* isolated Ca⁰–Cd⁰ atom pair, lowest electronic state found, head-on collision, vs. center-of-mass energy: scalar-relativistic MP2 (remark: not checked against measurements) internuclear separation at closest approach for E = 1 eV 2.573 angstrom, internuclear separation at closest approach for E = 3 eV 2.212 angstrom, internuclear separation at closest approach for E = 10 eV 1.767 angstrom, internuclear separation at closest approach for E = 30 eV 1.413 angstrom, internuclear separation at closest approach for E = 100 eV 1.085 angstrom, internuclear separation at closest approach for E = 300 eV 0.826 angstrom